Simulation summary

Q: What does r²SCAN give for monoclinic AlF6In2(010) surface (C2/m, #12) (14.5-Å-thick slab)?
A: The mean distance to the nearest neighbour is 1.872 Å, the distance between the film's outermost nuclei is 13.17 Å and the shortest distance between two atoms is 1.788 Å.

Task: estimate the PBEsol result for a (110)-oriented slab of RuSc2Sn (ca. 9 Å thick, in the ordered crystal's own setting, outermost Ru sites occupied by Ni).
Answer: mean distance to the nearest neighbour 2.710 Å, height between the outermost atoms 6.964 Å and distance from a replaced site to the nearest atom of the rest of the film 2.485 Å

Task: estimate the r²SCAN result for the (110) surface of NbV4Mn5 (P4/mmm) (6.1 Å film) (remark: doubtful).
Answer: mean distance to the nearest neighbour 2.504 Å, distance between the film's outermost nuclei 4.978 Å and shortest distance between two atoms 2.487 Å

Task: estimate the r²SCAN result for a (100)-oriented surface of orthorhombic UBC (uranium borocarbide) (Cmcm, #63) (9.0-Å-thick slab).
Answer: mean distance to the nearest neighbour 1.817 Å, distance between the film's outermost nuclei 6.980 Å and shortest distance between two atoms 1.577 Å

Q: What does PBEsol give for monoclinic CoNi4Pt2(110) surface (C2/m, #12) (10.0-Å-thick slab)?
A: The mean distance to the nearest neighbour is 2.419 Å, the distance between the film's outermost nuclei is 9.057 Å and the shortest distance between two atoms is 2.326 Å.

Task: estimate the r²SCAN result for rhombohedral V4W(11-20) surface (R-3m, #166) (8.5-Å-thick slab).
Answer: mean distance to the nearest neighbour 2.502 Å, distance between the film's outermost nuclei 6.255 Å and shortest distance between two atoms 2.475 Å

Task: estimate the r2SCAN+D3(BJ) result for a 2D slab of monoclinic Nb3ReSe8 (Cm, #8) (1 layer thick).
Answer: mean distance to the nearest neighbour 2.562 Å, height between the outermost atoms 3.365 Å, lattice constant a 3.399 Å and lattice constant b 11.78 Å

Q: What does r²SCAN give for orthorhombic La2Sb(001) surface (Pnma, #62) (21.0-Å-thick slab)?
A: The mean distance to the nearest neighbour is 3.299 Å, the distance between the film's outermost nuclei is 19.91 Å and the shortest distance between two atoms is 3.156 Å.

Task: estimate the PBEsol result for the (11-20) surface of SrCoNi2 (R-3m) (6.0 Å film).
Answer: mean distance to the nearest neighbour 2.433 Å, distance between the film's outermost nuclei 4.209 Å and shortest distance between two atoms 2.273 Å

Task: estimate the r²SCAN result for monoclinic Au9Mg2(001) surface (C2/m, #12) (12.4-Å-thick slab).
Answer: mean distance to the nearest neighbour 2.813 Å, distance between the film's outermost nuclei 11.54 Å and shortest distance between two atoms 2.731 Å

Task: estimate the HSE06 result for monoclinic AlO3V(110) surface (P21/m, #11) (10.4-Å-thick slab) (remark: not the ground state).
Answer: mean distance to the nearest neighbour 1.804 Å, distance between the film's outermost nuclei 9.899 Å and shortest distance between two atoms 1.685 Å

Task: estimate the PBEsol result for a (100)-oriented slab of Au5Ba2Ga (ca. 10 Å thick, in the ordered crystal's own setting, outermost Au sites occupied by Cu).
Answer: mean distance to the nearest neighbour 2.671 Å, height between the outermost atoms 8.796 Å and distance from a replaced site to the nearest atom of the rest of the film 2.593 Å

Task: estimate the r²SCAN result for tetragonal Se4SnY5(100) surface (I4/m, #87) (18.3-Å-thick slab).
Answer: mean distance to the nearest neighbour 2.852 Å, distance between the film's outermost nuclei 17.72 Å and shortest distance between two atoms 2.719 Å

Task: estimate the HSE06 result for the (001) surface of MgZnTe2 (Pnma) (11.5 Å film).
Answer: mean distance to the nearest neighbour 2.673 Å, distance between the film's outermost nuclei 9.531 Å and shortest distance between two atoms 2.628 Å

Task: estimate the r²SCAN result for orthorhombic MoNiRu2(100) surface (Imm2, #44) (5.4-Å-thick slab).
Answer: mean distance to the nearest neighbour 2.497 Å, distance between the film's outermost nuclei 3.822 Å and shortest distance between two atoms 2.462 Å

Task: estimate the r²SCAN result for tetragonal Cd3Mg2Te5(100) surface (I-4m2, #119) (4.6-Å-thick slab).
Answer: mean distance to the nearest neighbour 2.744 Å, distance between the film's outermost nuclei 2.845 Å and shortest distance between two atoms 2.724 Å